DFT results

- orthorhombic LaZn₃In in No. 67: r2SCAN energy width ΔE of the hyperbolic window 0.00 eV, mean imaginary part of the interband dielectric function from 800 to 2500 nm 29